Computed values

r²SCAN+U+rVV10 predicts that CsCuCo2Cl8 (R-3, #148) has an effective density of states in the valence band at 300 K of 2.4e+20 cm⁻³, an energy offset ΔE to the next same-spin valence band of 0.00 eV and a magnitude of the VBM offset between spin channels of 0.13 eV.
r2SCAN predicts that V2RuB2 (P4/mbm) has an abs. cross section per particle volume (small sphere in water, 400–700 nm) of 9.6 μm²/μm³ and an abs. cross section per particle volume (small sphere in water, 700–1350 nm) of 4.4 μm²/μm³.
r2SCAN predicts that ordered Sr0.5Ca0.5Pd2Ge (P-6m2, #187) has an interband contribution to ε_2 at 3 eV of 5.0 and an interband contribution to ε_2 at 5 eV of 5.7.
r2SCAN gives TaRuOsAl (F-43m, #216) a density of states at the Fermi energy including spin-orbit interaction of 0.019 per eV per atom and a cohesive energy E_c including the spin-orbit interaction of 7.00 eV/atom.
r2SCAN gives Ca2Cu4GeSi3 (P-4m2) a V/N of 16.3 Å3/atom.
r2SCAN gives Rb2MgMnH6 (P-3m1, #164) an average volume of rubidium atoms by Bader partitioning of 29.6 Å3, an average volume of magnesium atoms by Bader partitioning of 6.1 Å3, an average volume of manganese atoms by Bader partitioning of 12.3 Å3 and an average volume of hydrogen atoms by Bader partitioning of 12.8 Å3.
r2SCAN gives scandium(II) oxide (ScO) (R-3m, #166) a Re ε_r at 633 nm wavelength of -2.5 and an imaginary part of the dielectric function at 633 nm of 9.7.
r2SCAN predicts that SrCaLa2Co (P4/mmm, #123) has a modulus of rigidity of 16.8 GPa, a Young's modulus (Y) of 42.6 GPa, a Poisson's ratio of 0.27, a theoretical density of 4.34 g/cm³, a bulk modulus under hydrostatic loading of 30.2 GPa and an elastic anisotropy index Aᵁ of 0.15.